Simulation summary

Calculations on the transition state for inward diffusion of O at TiSi(210) with mixed Si/Ti termination (axes b < c < a, the most weakly bound atom of an adsorbed layer of 5.1 O atoms/nm² (5 per cell), with the others left on the surface, between its most stable site on the surface and that up to 2.15 Å deep) with rev-vdW-DF2 (remark: the saddle leads to a state with a displaced host atom) yield a height of O above the clean surface's top atoms of -1.24 Å, a distance from O to the nearest Ti of 1.99 Å, a distance from O to the nearest Si of 2.02 Å, a distance from O to the nearest other O of the layer of 3.20 Å and a Bader charge of O of -1.37 e.